DFT results

PBEsol gives a neutral O interstitial defect in rock-salt scandium phosphide (Fm-3m, No. 225) (32-atom host supercell, P-rich regime) a formation energy of -1.52 eV.